## the reaction Mo(N(CH3)2)4* → Mo(N(CH3)2)3* + N(CH3)2* on Si-terminated tetragonal MoSi2(112) precovered with 3.6 N(CH3)2 per nm², 1.65 nm² cell
RPBE//rev-vdW-DF2 results
remark: the clean surface's value is doubtful; DFT didn't follow the whole path; it binds differently on the clean surface
transition-state destabilisation relative to the clean surface, both energies referenced to the gas (positive = less stable): 6.17 eV

## the reaction H2* → 2 H* on Ir(111) precovered with 23.3 B per nm², 1.03 nm² cell
optB88-vdW//rev-vdW-DF2 results
remark: the same calculation in rev-vdW-DF2 missed its lab check on clean surfaces' barriers; the search may have missed a lower arrangement of the layer; the clean surface's value is doubtful
transition-state destabilisation relative to the clean surface, both energies referenced to the gas (positive = less stable): 0.23 eV

## reaction MoCp(CO)2(NO)* + H* → Mo(CO)2(NO)* + CpH* on Mo(110) precovered with 11.4 H per nm², slab cell with a surface area of 1.75 nm²
rev-vdW-DF2 results
remark: this method missed its lab check on clean surfaces' barriers; only an estimate, as no saddle converged; the clean surface's cell may differ in width; the clean surface's value is doubtful
transition-state destabilisation relative to the clean surface, both energies referenced to the gas (positive = less stable): 2.62 eV

## the reaction N2H4* → NH2NH* + H* on Ru(0001) precovered with 1.9 (EtCp) per nm², 1.59 nm² cell
r2SCAN+rVV10//rev-vdW-DF2 results
remark: the same calculation in rev-vdW-DF2 missed its lab check on clean surfaces' barriers; the clean surface's cell may differ in width
transition-state destabilisation relative to the clean surface, both energies referenced to the gas (positive = less stable): 0.56 eV

## dissociation of adsorbed H2O2 into 2 adsorbed OH on Rh(111) with 6.0 preadsorbed CH3C per nm², slab cell with a surface area of 1.01 nm²
rev-vdW-DF2 results
remark: this method missed its lab check on clean surfaces' barriers; the clean surface's value is doubtful
transition-state destabilisation relative to the clean surface, both energies referenced to the gas (positive = less stable): 0.02 eV

## Ni(CO)4(ads) → Ni(CO)3(ads) + CO(ads) on NiAl(110) (Al/Ni termination, Al precoverage 12.8 nm⁻²), slab cell with a surface area of 0.94 nm²
optB88-vdW//rev-vdW-DF2 results
remark: the same calculation in rev-vdW-DF2 missed its lab check on clean surfaces' barriers; the saddle has no imaginary mode on a rigid slab; the surface itself rearranges; it binds differently on the clean surface
transition-state destabilisation relative to the clean surface, both energies referenced to the gas (positive = less stable): -0.09 eV

## the reaction Al(CH3)2Cl* → Al(CH3)2* + Cl* on Al-terminated θ-CuAl2(001) precovered with 2.2 acac per nm², 1.83 nm² cell, acac: acetylacetonate
optB88-vdW//rev-vdW-DF2 results
remark: the same calculation in rev-vdW-DF2 missed its lab check on clean surfaces' barriers; the layer has a lower arrangement that the search missed; the saddle has no imaginary mode on a rigid slab; the surface itself rearranges; it binds differently on the clean surface; the clean surface's cell may differ in width
transition-state destabilisation relative to the clean surface, both energies referenced to the gas (positive = less stable): -0.01 eV